Calculated properties

At the r2SCAN+rVV10 level, Er5 Si3 (P63/mcm) shows a density of 8.22 g/cm³ and a states at Fermi level of 0.47 per eV per atom. As measured, Er5 Si3 (P63/mcm) has a density of 8.267 g/cm³ (X-ray).

At the r2SCAN+U level, Fe1 O4 V1 (C2/m) shows a lowest optical vibration at Γ of -30 cm⁻¹.

At the Boltzmann equation in PBEsol level, Be10O7N2 (R3m) (temperature: 300, grain: 20) shows a mean lattice thermal conductivity at 300 K by the Boltzmann equation in PBEsol of 107.54 W/(m K), a lattice thermal conductivity in its worst direction at 300 K by the Boltzmann equation in PBEsol of 57.14 W/(m K), a ratio of the best direction's lattice thermal conductivity to the worst's at 300 K by the Boltzmann equation in PBEsol of 2.32, a mean width of the phonons, as a share of their frequency, at 300 K by the Boltzmann equation in PBEsol of 0.38 %, a share of the lattice thermal conductivity that is tunnelling between modes at 300 K by the Boltzmann equation in PBEsol of 0.54 % and a mean lattice thermal conductivity in grains of 20 nm at 300 K by the Boltzmann equation in PBEsol of 28.52 W/(m K).

According to GGA-PBEsol, Co4 Mn1 Ti1 Zn2(110) surface (P4/mmm) has a surface energy of 2.63 J/m2.

According to G0W0 from r2SCAN, B3 AlP has a calculated least direct gap by G0W0 with spin-orbit coupling of 4.50 eV and a calculated excess of the least direct gap over the band gap by G0W0 with spin-orbit coupling of 1.86 eV.

According to HSE, As4 Cd1 (P41212) has a calculated band gap of 0.93 eV.

At the r²SCAN level, Ga1 N3 Ra3 (P63/m) shows a density of 7.42 g/cm³, an energy above competing phases of -16 meV/atom and a cohesive energy of 3.59 eV/atom.

According to r2SCAN+rVV10, Cu3VTeS3 (R3m) has a volume of 20.4 Å³/atom.